With PBEsol on r²SCAN+rVV10 geometries, we obtain for a substrate-free Hf0.5Zr0.5O2 film with a thickness of 8 cation layers, cut parallel to the (101) plane of the polar Pca21 crystal (polar axis [001], Hf planes alternating with Zr planes, O → 2 Cl substitution at a coverage of 1 per 37 Å² on each surface) (remark: not checked against measurements) an E_rel of the parent crystal (reference: bulk monoclinic P21/c) of 55.2 meV per cation. With r²SCAN ΔSCF on HSE06 geometries, we obtain for a Si atom (bonded to 2 O at 1.64 to 1.67 Å, 1 N at 1.73 Å and 1 Si at 2.42 Å; 1.5 Å from the defect's centre; 1.5 Å into the amorphous Si4O5N2 from the interface) at an N vacancy (charge 0; spin moment 1 μB; 0.4 Å into the amorphous Si4O5N2 from the interface) in a stack of Si4O5N2 on (001)-oriented Si (remark: atoms' shifts narrowly missed their lab check; one small model of the interface; the mean of any spin-split line; the frozen core made Si's shifts 12% too large in test molecules; includes this model's interface dipole) a Si 2p XPS chemical shift from the mean binding energy inside the defect-free silicon of 2.59 eV.